DFT results

α-cristobalite SiO2(101) with a single-silanol density of 4.9 nm⁻², band of the O-H stretch of hydrogen-bonded OH bonded to Si (the lower in wavenumber of 2 such; one mode per cell) at the reacting site after the step Sn-O-H* + HfCl4 → Sn-O-HfCl3* + HCl (earlier: SnCl4 binds at O-H and loses Cl as HCl, then H2O replaces the grafted group's Cl with OH, releasing HCl (three times)), 1.6 nm² cell by r2SCAN+rVV10 (remark: such values missed their lab check in r2SCAN+rVV10; the product may have lower forms; rough for a hydrogen-bonded group) -> Morse estimate of the anharmonic vibrational wave number 3361 1/cm
β-Si3N4(0001) with 6.0 NH2 and 6.0 NH per nm², band of the less bonded N-H stretch of hydrogen-bonded NH2 bonded to Hf and Si (one mode per cell) at the reacting site before the step N-HfCl3* + N2H4 → N-HfCl2(NHNH2)* + HCl (earlier: HfCl4 binds at N-H and loses Cl as HCl), 1.5 nm² cell by r2SCAN+rVV10 (remark: such values missed their lab check in r2SCAN+rVV10; rough for a hydrogen-bonded group) -> Morse estimate of the anharmonic vibrational wave number 3313 1/cm